Computed values

FeIn2Se4 [I-42m], Ag_Fe, on 1 of 5 sublattice sites
functional: r2SCAN+rVV10
average DOS within approximately ±0.4 eV of the Fermi level: 0.175 states/eV per atom
spin polarisation in the vicinity of the Fermi level: -75.90 %
cell spin magnetic moment: 17 Bohr magnetons
largest on-site spin moment: 3.532 Bohr magnetons

V2ReMoS8 [Pmm2], neutral Mo_V (site 1 of 2), supercell size: 24 atoms
functional: r²SCAN
average DOS within approximately ±0.4 eV of the Fermi level: 0.194 states/eV per atom

CaNi4Sn6 [I-42m]
functional: MACE-MPA-0 (machine-learned potential)
V/N: 20.0 Å³ per atom

Ce2U2B3C5 [Pmm2]
functional: optB86b-vdW
remark: doubtful: it includes the strain energy of another functional's geometry
heat of formation: -0.41 eV/atom

ScZrZn3 [Cmcm]
functional: GGA-PBEsol
lowest Γ-point phonon frequency excluding acoustic modes (imaginary reported as negative): 57.08 cm⁻¹

Nb2WSi6 [C222], neutral Nb_W, supercell size: 36 atoms
functional: r²SCAN
average outward displacement of the defect's nearest neighbors: 0.013 Å
largest displacement of a host atom: 0.015 Å

WPtAl [I-4m2], neutral C_i, supercell size: 24 atoms
functional: r2SCAN+rVV10
average DOS within approximately ±0.4 eV of the Fermi level: 0.469 states/eV per atom

Hf4Ta3NbN4 [I4mm]
functional: MACE-MPA-0 (machine-learned potential)
heat of formation: -1.17 eV/atom

LaLu2AlO6 [Pmn21]
functional: r2SCAN+D3(BJ)
calculated minimum vertical band gap: 4.221 eV

In3AlN3P [P3m1], (11-20) surface, 5.3 Å film
functional: CHGNet 0.3.0 (machine-learned potential)
surface energy γ: 0.46 J/m^2

Zr3Ti4As4 [Immm], neutral Zr interstitial, 33-atom cell
functional: HISS
average DOS within approximately ±0.4 eV of the Fermi level: 0.382 states/eV per atom

Rh2AgGa2 [P4/mbm]
functional: PET-MAD-S 1.6 (machine-learned potential)
bulk modulus B_0: 157 GPa

Mg3Zn2CdSe3Te3 [Cm]
functional: GGA-PBEsol
longitudinal wave velocity of the polycrystalline aggregate: 3.880 km/s
polycrystalline shear wave velocity: 1.919 km/s
Debye temperature from elastic wave velocities: 210.7 K

HfPd2Cu [Pmmn]
functional: r²SCAN
V/N: 15.3 Å³ per atom

TiPt2S5Se [P3m1], As substituting for Se, 1 in 4
functional: r2SCAN+D3(BJ)-ATM+SOC
substitutional energy: 1.75 eV

Co3Ga [Fm-3m], Ni_Co (next to 8 Co), on 1 of 24 sublattice sites
functional: GGA-PBEsol
substitutional energy: -0.05 eV

BaMgAu(101) [P4/nmm], d_slab = 4.0 Å
functional: WC
remark: doubtful
average DOS within approximately ±0.2 eV of the Fermi level: 0.653 states/eV per atom

GaSb(001) [P42/mnm], d_slab = 8.7 Å
functional: LAK
remark: doubtful: it includes the strain energy of another functional's geometry
surface energy γ: 0.45 J/m^2

Y2Ag2Mg3 [C2/m]
functional: HSE
V/N: 23.5 Å³ per atom

Pt4In [C2/c]
functional: BEEF-vdW
average DOS within approximately ±0.4 eV of the Fermi level: 0.681 states/eV per atom

BaCuSn(010) [C2/m], d_slab = 4.4 Å
functional: HSE
average DOS within approximately ±0.2 eV of the Fermi level: 0.449 states/eV per atom

Mg5Ni(110) [P4/mmm], d_slab = 6.6 Å
functional: r²SCAN
⟨d_NN⟩: 2.842 Å
slab thickness d between the centres of the outermost atoms: 4.539 Å
shortest interatomic contact: 2.469 Å

Ba2ZrRuO6 [Fm-3m], neutral V_O, supercell size: 30 atoms
functional: HSE
cell spin magnetic moment: 6 Bohr magnetons
largest on-site spin moment: 1.677 Bohr magnetons

Ba2N2F(010) [C2/c], d_slab = 8.2 Å
functional: HSEsol
calculated band-gap energy: 0.68 eV

L21 NbCo2Al, Ir_Co, on 1 of 16 sublattice sites
functional: BEEF-vdW
average DOS within approximately ±0.4 eV of the Fermi level: 0.426 states/eV per atom
spin polarisation in the vicinity of the Fermi level: 30.57 %
cell spin magnetic moment: 15.98 Bohr magnetons
largest on-site spin moment: 1.127 Bohr magnetons

B5P2AsSb2 [P1]
functional: r²SCAN
calculated band-gap energy: 1.12 eV

VRhSb [F-43m], neutral Vac_V, 24-atom host supercell, chemical potentials taken from the elemental phases
functional: optPBE-vdW
remark: doubtful: it includes the strain energy of another functional's geometry
energy of formation: -0.42 eV

Ta3NbNi4Si4 [Pm]
functional: r²SCAN
bulk modulus B_0: 234 GPa

MgHgI2(11-20) [R-3m], d_slab = 12.3 Å
functional: sX-LDA
calculated minimum vertical band gap: 1.373 eV

B3As2Sb [I-4m2], Ge substituting for As, 1 in 10
functional: SevenNet-0 (machine-learned potential)
substitutional energy: 0.92 eV

Fe2Al, (0001) film, about 10 Å thick ({111} on the underlying cubic axes), with Co for the outermost Fe
functional: HSE
average DOS within approximately ±0.2 eV of the Fermi level: 0.309 states/eV per atom
spin polarisation in the vicinity of the Fermi level: 1.86 %
largest on-site spin moment: 2.955 Bohr magnetons

LaYPd6 [P4/mmm]
functional: mTASK
average DOS within approximately ±0.4 eV of the Fermi level: 0.302 states/eV per atom